Simulation summary

formula, space group, case, method, result
rhombohedral PtPd2Au (10-10) surface, "R-3m, rhombohedral", 8.0 Å film, EAM (force field), surface energy 1.73 J/m2
hexagonal MgZnGa, "P-6m2, hexagonal", "Zn-site Li (Li(Zn)), 1 in 12", DFT (PBEsol), density of states within about 0.4 eV of the Fermi level 0.297 states/eV per atom
scheelite-type BaMoO4 (001) surface, -, 12.6 Å film, DFT (PBEsol), electron affinity 2.98 eV
tetragonal ordered La3In0.75Ga0.25, "P4/mmm, tetragonal", "La-site Zr (Zr(La)) (site 3 of 5), 1 in 24", r2SCAN meta-GGA, substitution energy 0.63 eV